First-principles data

LaScOTe₂ [P4/nmm]
functional: PBEsol
formation energy from the elements: -2.1 eV per atom

KIBr [Cm]
functional: r2SCAN
remark: without LO-TO splitting
highest-frequency Γ mode without LO–TO splitting: 192 cm⁻¹

Nb₂MoO₈ [Cmm2]
functional: r2SCAN
calculated density: 4.418 g/cm³
mean distance to the closest neighbouring atom: 1.842 Å
length of lattice vector a: 3.778 Å
b-axis length: 20.61 Å
unit-cell edge length c: 3.957 Å
⟨dNN⟩ (Nb site, 5-fold coordination): 1.962 Å

In3GaPAs3 [Cm], -1% biaxial strain in the (001) plane
functional: PBEsol
calculated energy gap: 0.0 eV

Th₄N₂As₂SO [C222]
functional: r2SCAN
energy at which optical absorption first reaches 10 per micrometre: 1.553 eV
reflectivity at 589 nm: 35.06 %
n(589 nm): 3.725
k at 589 nm: 0.786
n(193 nm): 1.651
k at 193 nm: 1.651

Hg3Zn5S5Se3 [P3m1]
functional: Stillinger-Weber (force field)
Voigt–Reuss–Hill shear modulus: 26.63 GPa
Hill-averaged Young's modulus: 71.51 GPa
elastic stiffness c11: 108.9 GPa
elastic stiffness c12: 56.95 GPa
elastic stiffness c13: 56.41 GPa
elastic stiffness c33: 125.4 GPa

Pd₂CuAuZn [Cmcm]
functional: HSE12s
volume per atom: 15 Å³ per atom

HfZrVSe6 [R3], on the lattice of HfZrVS6
functional: optB88-vdW
DOS within ~0.2 eV of EF: 0.482 states/eV per atom
degree of spin polarisation around EF: 76.35 %
maximum atom-resolved spin moment: 1.208 μ_B

GeBi2S2Te2 [Imm2]
functional: r2SCAN
longest Te bond length in the first coordination shell: 3.528 Å

Rb₂K₂HgP₂ [R-3m]
functional: PBEsol
remark: doubtful
static dielectric constant ε0: 9

Fe₃Sn₄ [C2/m], under 3 GPa pressure
functional: PBEsol
longest Fe bond length in the first coordination shell: 2.781 Å
change in cell volume: -2.649 %

KAuCdS2 [P2/c], -0.5% uniaxial strain along [100]
functional: r2SCANh
calculated Eg^dir: 3.403 eV

B₅PAs₂Sb₂ [Imm2]
functional: mBEEF
hole eff. mass (directional harmonic avg.): 0.241 m_0

VAl₂Fe [Cccm]
functional: SevenNet-0 (machine-learned potential)
remark: doubtful: it relaxed to a cell whose proportions differ from the given one's by over 8%
vt (polycrystal): 2.838 km/s
Debye temperature from elastic constants: 401.7 K

GeP₂O₆F₂ [P-3], cell parameters taken from SnP₂O₆F₂
functional: r2SCAN+D3(BJ)
remark: doubtful
hole eff. mass (directional harmonic avg.): 3.126 m_0

Hf₂CrSi₂ [C2/m]
functional: r2SCAN
net magnetic moment μ: 0.3 μ_B/atom